Computed values

PBEsol predicts that Cs<sub>3</sub>ZnBr<sub>5</sub> in #140 (under biaxial strain of -4.5% in the (001) plane, other dimensions fixed) (remark: doubtful) has a directional harmonic mean hole mass ⟨1/m<sub>h</sub>*⟩⁻¹ of 1.438 mₑ. optB86b-vdW gives ordered Sc<sub>0.8</sub>In<sub>0.2</sub>N in #166 a directional harmonic mean hole mass ⟨1/m<sub>h</sub>*⟩⁻¹ of 0.397 mₑ. PBEsol gives ordered Mg<sub>0.5</sub>Zn<sub>0.5</sub>Al<sub>2</sub>O<sub>4</sub> in #216 a directional harmonic mean hole mass ⟨1/m<sub>h</sub>*⟩⁻¹ of 1.074 mₑ. PBE predicts that GaP (under biaxial strain of +2.4% in the (001) plane, other dimensions fixed) has a directional harmonic mean hole mass ⟨1/m<sub>h</sub>*⟩⁻¹ of 0.167 mₑ, an energy relative to the unstrained structure of 11.93 meV/atom and an avg. in-plane stress (+ = tension) of 3.809 GPa. When unstrained GaP (F-43m) is measured, the hole mass is 0.5 m_e (mean value). r²SCAN gives ordered GaP<sub>0.5</sub>As<sub>0.5</sub> in #156 a directional harmonic mean hole mass ⟨1/m<sub>h</sub>*⟩⁻¹ of 0.202 mₑ. LDA predicts that KCuZrS3 in Cmcm (+2% biaxial strain in the (100) plane, other dimensions held) has a directional harmonic mean hole mass ⟨1/m<sub>h</sub>*⟩⁻¹ of 0.448 mₑ, an energy relative to the unstrained structure of 6.569 meV/atom and an avg. in-plane stress (+ = tension) of 2.517 GPa. SCAN predicts that K<sub>3</sub>TaO<sub>8</sub> in #121 ((001) biaxial strain, ε = -1.6%) (remark: doubtful) has a directional harmonic mean hole mass ⟨1/m<sub>h</sub>*⟩⁻¹ of 3.703 mₑ. PBE predicts that ordered Sn<sub>0.5</sub>Si<sub>0.5</sub>TiO<sub>4</sub> in #35 has a directional harmonic mean hole mass ⟨1/m<sub>h</sub>*⟩⁻¹ of 1.865 mₑ. PW91 gives BaSr2MgSn2O8 in P-3m1 (remark: doubtful) a directional harmonic mean hole mass ⟨1/m<sub>h</sub>*⟩⁻¹ of 1.871 mₑ. PBE predicts that Pb3Zr2O7 in I4/mmm (at 12 GPa) has a directional harmonic mean hole mass ⟨1/m<sub>h</sub>*⟩⁻¹ of 0.472 mₑ. mBJ predicts that Li<sub>2</sub>TeO<sub>3</sub> in #9 (remark: doubtful) has a directional harmonic mean hole mass ⟨1/m<sub>h</sub>*⟩⁻¹ of 2.401 mₑ. LAK predicts that ZrSi<sub>2</sub>O<sub>6</sub> in #21 (pressure: 6 GPa) (remark: doubtful) has a directional harmonic mean hole mass ⟨1/m<sub>h</sub>*⟩⁻¹ of 1.709 mₑ. PBEsol gives Cd<sub>3</sub>Zn<sub>3</sub>S<sub>5</sub>Se in #8 (under biaxial strain of +1% in the (001) plane, other dimensions fixed) a directional harmonic mean hole mass ⟨1/m<sub>h</sub>*⟩⁻¹ of 0.321 mₑ, an energy relative to the unstrained structure of 1.798 meV/atom and an avg. in-plane stress (+ = tension) of 1.461 GPa. r²SCAN gives ZrSn<sub>2</sub>PtS<sub>8</sub> in #12 a directional harmonic mean hole mass ⟨1/m<sub>h</sub>*⟩⁻¹ of 0.944 mₑ. PBEsol predicts that In3AlGa2N6 in P31m (+3% uniaxial strain along [0001]) has a directional harmonic mean hole mass ⟨1/m<sub>h</sub>*⟩⁻¹ of 0.178 mₑ, an energy relative to the unstrained structure of 9.942 meV/atom and a σ<sub>uniaxial</sub> (tensile > 0) of 8.121 GPa. PBEsol+D3(BJ) predicts that K<sub>4</sub>SnS<sub>4</sub> in #215 (under biaxial strain of +1.5% in the (001) plane, other dimensions fixed) (remark: doubtful) has a directional harmonic mean hole mass ⟨1/m<sub>h</sub>*⟩⁻¹ of 5.694 mₑ. PBE+rVV10L predicts that Mg<sub>6</sub>S<sub>5</sub>Se in #156 has a directional harmonic mean hole mass ⟨1/m<sub>h</sub>*⟩⁻¹ of 0.720 mₑ. LAK gives Sr<sub>2</sub>MgSn<sub>2</sub>O<sub>7</sub> in #113 (remark: doubtful) a directional harmonic mean hole mass ⟨1/m<sub>h</sub>*⟩⁻¹ of 1.445 mₑ. PBE predicts that Cd<sub>6</sub>S<sub>5</sub>Se in #156 has a directional harmonic mean hole mass ⟨1/m<sub>h</sub>*⟩⁻¹ of 0.384 mₑ, a polycrystalline shear modulus in the Voigt-Reuss-Hill approximation of 16.85 GPa, a Hill Young's modulus E<sub>H</sub> of 45.78 GPa, an elastic modulus C<sub>11</sub> of 78.82 GPa and an elastic modulus C<sub>12</sub> of 46.00 GPa. vdW-DF-cx predicts that ScAlN2 in C2/m has a directional harmonic mean hole mass ⟨1/m<sub>h</sub>*⟩⁻¹ of 0.429 mₑ. PBEsol predicts that Ta3NbO10 in Pm (-1.2% biaxial strain in the (001) plane) has a directional harmonic mean hole mass ⟨1/m<sub>h</sub>*⟩⁻¹ of 1.955 mₑ, an energy relative to the unstrained structure of 3.989 meV/atom and an avg. in-plane stress (+ = tension) of -3.302 GPa. PBEsol gives Ga<sub>2</sub>AlN<sub>3</sub> in #186 (under +1.12% shear between [0001] and [11-20]) a directional harmonic mean hole mass ⟨1/m<sub>h</sub>*⟩⁻¹ of 0.573 mₑ, an energy relative to the unstrained structure of 0.415 meV/atom and a shear stress τ of 1.073 GPa. PBE predicts that TiGeO<sub>4</sub> in #47 (+2% [100] uniaxial strain, lateral dimensions fixed) has a directional harmonic mean hole mass ⟨1/m<sub>h</sub>*⟩⁻¹ of 1.749 mₑ, an energy relative to the unstrained structure of 5.636 meV/atom and a σ<sub>uniaxial</sub> (tensile > 0) of 8.973 GPa. WC predicts that Ba<sub>3</sub>MgNb<sub>2</sub>O<sub>9</sub> in #164 (pressure: 10 GPa) has a directional harmonic mean hole mass ⟨1/m<sub>h</sub>*⟩⁻¹ of 1.157 mₑ.